Calculated properties

Q: What does DFT (r2SCAN) give for Ti2Au6Zn [C2/m]?
A: The absorption of a small sphere in water (400 to 700 nm) is 13 μm²/μm³ and the absorption of a small sphere in water (700 to 1350 nm) is 4.6 μm²/μm³.

Task: estimate the DFT (r2SCAN) result for C15 HfW2 [Fd-3m].
Answer: absorption of a small sphere in water (400 to 700 nm) 8.9 μm²/μm³ and absorption of a small sphere in water (700 to 1350 nm) 3.4 μm²/μm³

Task: estimate the DFT (r2SCAN) result for CaCo2SiP [I4mm].
Answer: absorption of a small sphere in water (400 to 700 nm) 17 μm²/μm³ and absorption of a small sphere in water (700 to 1350 nm) 8.3 μm²/μm³

Task: estimate the DFT (r2SCAN) result for NiRuAl2 [P4/mmm].
Answer: absorption of a small sphere in water (400 to 700 nm) 18 μm²/μm³ and absorption of a small sphere in water (700 to 1350 nm) 5.9 μm²/μm³